First-principles data

* MgZn2Te3 [Cc], temperature: 300, mass of: Zn, mass: 200.6: Boltzmann equation in r²SCAN, with Zn's mass set to 200.6 Γ_4ph/Γ_total of heat-carrying phonons at 300 K (r2SCAN, BTE, mass of one element changed) 11.0 %, κ-weighted median phonon MFP at 300 K with mass substitution on one element (Boltzmann transport, r2SCAN meta-GGA) 251.1 nm, a-axis lattice thermal conductivity κ_lat at 300 K with mass substitution on one element (r2SCAN, phonon BTE) 4.33 W m-1 K-1, κL along b at 300 K (r2SCAN, phonon BTE, modified mass for one element) 3.79 W m-1 K-1, κL along c at 300 K (r2SCAN BTE, mass of one atomic species changed) 4.31 W m-1 K-1